DFT results

When an O atom (bonded to 1 In and 2 Ga; to 1 In, 2 Ga and 1 Zn without the defect; 3.32 Å from the defect) at an O vacancy holding one H (charge -1; as H on metal; the missing O was bonded to 1 In, 1 Ga and 2 Zn; nearest metals Ga at 1.9 Å, In at 2.2 Å, Zn at 2.2 Å, Zn at 2.7 Å and Zn at 3.6 Å) in amorphous InGaZnO4 (cooled at 270 K/ps) is calculated with LAK on r²SCAN geometries (remark: such values missed their lab check; a learned potential made the glass; it may ionize in a larger cell; metals trap two of the electrons, and in HSE06 such forms are almost never as stable as charge +1), the ¹⁷O C_Q is 3.31 MHz. We ran DFT (r2SCAN) on an isolated Ga atom dissolved in a-SiOₓ of composition x = 1.5 (defect charge 0, energetically preferred site of each cell, arithmetic mean over cells) (remark: the glass is a bond-switching model) and found that its total spin magnetic moment is 1 μ_B. When the gas-phase protolysis Ru(C2H5)Cp(CO)2 + CH3OH → Ru(C2H5)(CH3O)(CO)2 + CpH is calculated with ωB97M-V//ωB97X-D3(BJ), the Eckart tunnelling factor κ at 100 °C for the highest TS is 1, the Eckart tunnelling factor κ at 200 °C for the highest TS is 1, the Eckart tunnelling factor κ at 300 °C for the highest TS is 1 and the Eckart tunnelling factor κ at 400 °C for the highest TS is 1. When the gas-phase dissociative electron attachment e⁻ + AsMe2(SMe) → AsMe2 + SMe⁻ is calculated with r²SCAN-D4//ωB97X-D3(BJ) (remark: not checked against measurements), the 0 K thermochemical limit for the reaction is 0.82 eV. We ran hybrid DFT (HSE06) on a Si vacancy with added 3 H near the interface of SiO2 on the polar faces of 4H-SiC (3.2 Å into the 4H-SiC from interface 1, the Si face, (0001), of 4H-SiC against SiO2) (remark: one site in one model) and found that its total spin moment in charge state 0 is 1 μ_B and its largest atomic Hirshfeld spin population, on C, charge state 0 is 0.57 μ_B. We ran r²SCAN-D4//ωB97X-D3(BJ) on dissociative electron attachment to gas-phase SnCl₂Br yielding Br⁻ and SnCl₂ (remark: not checked against measurements) and found that its 0 K thermochemical limit for the reaction is -1.78 eV. When a Ti-for-Si substitution in sinoite (disilicon dinitride oxide) (q = -1, S = 1/2, approximately C1 symmetry) is calculated with DD-PBE0 on HSE06 geometries, the spin population summed over all N atoms is 0.07 electrons, the spin population summed over all O atoms is 0.02 electrons, the spin population summed over all Si atoms is 0.04 electrons and the spin population summed over all Ti atoms is 0.88 electrons. We ran rev-vdW-DF2 on Ti(CH3CH(CH3)OH)(CH3CH(CH3)O)2(NH2) adsorbed on N/Ti-terminated TiN(100) and found that its nearest-neighbour Ti_ads–N_surf distance is 1.92 Å, its shortest adsorbate-surface Ti-Ti bond length is 2.90 Å, its nearest-neighbour O_ads–Ti_surf distance is 2.17 Å, its nearest-neighbour N_ads–Ti_surf distance is 2.20 Å, its maximum C-C bond length within the adsorbate is 1.53 Å and its maximum Ti–O bond distance in the adsorbate is 2.28 Å.